Calculated properties

NiPdTe [No. 62] by r²SCAN -> net magnetic moment μ 0.00 μ_B/atom
iridium diboride [No. 12] by r²SCAN -> net magnetic moment μ 0.00 μ_B/atom